When an In atom (bonded to 6 O; 3.70 Å from the defect) at an O vacancy holding one H (charge +1; as H on metal; the missing O was bonded to 1 In, 1 Ga and 2 Zn; nearest metals Ga at 1.9 Å, In at 2.3 Å, Zn at 2.6 Å, Zn at 3.1 Å and In at 3.6 Å) in amorphous InGaZnO4 is calculated with HSE06 on r2SCAN geometries (remark: such values missed their lab check, which had only other elements; a learned potential made the glass; includes a lasting rearrangement of the glass), the ¹¹⁵In quadrupolar coupling constant C_Q is -153 MHz.

We ran r2SCAN-D4//ωB97X-D3(BJ) on gaseous CI3 (name: triiodomethyl radical) and found that its AIE is 7.43 eV.

When an isolated neutral Cr–Os atom pair (lowest-lying state found, measured from the free-atom dissociation limit) is calculated with scalar-relativistic ωB97M-V (remark: not checked against measurements; lacks spin-orbit coupling, which matters here), the pair potential V(r) at r = 1.6 Å is 2.635 eV, the pair potential V(r) at r = 1.8 Å is 0.121 eV and the pair potential V(r) at r = 2 Å is -0.811 eV.

When wurtzite Al0.75Sc0.25N alloyed with Ca and Zr at 2.08% and 2.08% of the cation sites, respectively (0 GPa, one Al34Sc12ZrCaN48 quasirandom supercell, lowest of the unconstrained ferroelectric switching paths found, 48 formula units) is calculated with r2SCAN+rVV10 (remark: not checked against measurements), the ferroelectric switching barrier is 73.7 meV per formula unit.

When the gas-phase dissociative ionization e⁻ + ScOBr → ScO + Br⁺ + 2 e⁻ is calculated with ωB97M-V//ωB97X-D3(BJ) (remark: not checked against measurements), the thermochemical threshold Eth(0 K) is 15.87 eV.

We ran scalar-relativistic LDA on an isolated neutral N–Se atom pair (head-on approach along the lowest potential curve found, at the stated c.m. energy) (remark: not checked against measurements) and found that its minimum approach distance at an energy of 1000 eV is 0.3926 Å and its minimum approach distance at an energy of 3000 eV is 0.2472 Å.

When vacancy-assisted tungsten migration in hexagonal rhenium in P63/mmc, no. 194 (Re-site substitutional–vacancy pair, vacancy also on the Re site) is calculated with RPBE on r2SCAN geometries (remark: not checked against measurements), the migration energy for three-dimensional diffusion is 1.61 eV, the highest transition-state energy among the impurity hops, referenced to the ground-state impurity–vacancy complex is 1.01 eV and the solute–vacancy binding energy (positive = attractive) is 0.10 eV.

When Cl2 adsorbed on amorphous SiO2 with 4.1 Si-CH3 per nm² (coverage 0.69 per nm², reacted: split into CH3Cl (with CH3 from the surface, unbound) and Cl (on Si), 1 Cl-Cl bond opened) is calculated with RPBE-D3//r2SCAN+rVV10 (remark: not checked against measurements; one small patch, and a learned potential made the glass; other products may be lower), the reactive adsorption energy relative to the gas-phase molecule (negative = exothermic) is -3.49 eV.